r2SCAN meta-GGA predicts that Sr3SiO5 (P4/ncc) has an electronic permittivity by r2SCAN of 3.21.
r2SCAN meta-GGA predicts that In3ScS6 (R3) has an electronic permittivity by r2SCAN of 7.72.
r2SCAN meta-GGA gives titanite-type AlCaSiO4F an electronic permittivity by r2SCAN of 2.78.
r2SCAN meta-GGA predicts that In2Ag2GeS6 (Cc) has an electronic permittivity by r2SCAN of 6.21.
r2SCAN meta-GGA gives NbTaCu6Se8 (F-43m) an electronic permittivity by r2SCAN of 6.75.
r2SCAN meta-GGA gives Ti2Sc2O7 (Fd-3m) an electronic permittivity by r2SCAN of 5.89.
r2SCAN meta-GGA gives MgCs4Br6 (R-3c) an electronic permittivity by r2SCAN of 2.74.
r2SCAN meta-GGA predicts that Ga2SiS (P-4m2) has an electronic permittivity by r2SCAN of 10.07.
r2SCAN meta-GGA predicts that Sr2CdWO6 (P21/c) has an electronic permittivity by r2SCAN of 4.34.
r2SCAN meta-GGA gives Na2Ca2C3O9 (Amm2) an electronic permittivity by r2SCAN of 2.46.
r2SCAN meta-GGA gives LuCuS2 (P3m1) an electronic permittivity by r2SCAN of 7.47.
r2SCAN meta-GGA predicts that AgSbS (Pnma) has an electronic permittivity by r2SCAN of 11.06.
r2SCAN meta-GGA gives SnZn4Mg7O12 (P3m1) an electronic permittivity by r2SCAN of 4.40.
r2SCAN meta-GGA predicts that Tl2CN2 (P-1) has an electronic permittivity by r2SCAN of 6.73.
r2SCAN meta-GGA predicts that SnCu4P10 (R3m) has an electronic permittivity by r2SCAN of 14.31.
r2SCAN meta-GGA predicts that CuAu-type GaInP2 has an electronic permittivity by r2SCAN of 9.57.
r2SCAN meta-GGA gives Cs2ZrGe3O9 (P63/m) an electronic permittivity by r2SCAN of 3.12.
r2SCAN meta-GGA gives ZnBe2S3 (Cmc21) an electronic permittivity by r2SCAN of 5.16.
r2SCAN meta-GGA gives SiSe (Cmc21) an electronic permittivity by r2SCAN of 7.65.
r2SCAN meta-GGA predicts that MoW3Se8 (P-6m2) has an electronic permittivity by r2SCAN of 12.00.
r2SCAN meta-GGA predicts that LaHSiO3 (P-62c) has an electronic permittivity by r2SCAN of 3.59.
r2SCAN meta-GGA gives BeZn3Te4 (P-43m) an electronic permittivity by r2SCAN of 7.58.
r2SCAN meta-GGA gives AlAgTeSe (Cc) an electronic permittivity by r2SCAN of 6.92.
r2SCAN meta-GGA predicts that Zn3HgSe4 (P-43m) has an electronic permittivity by r2SCAN of 7.45.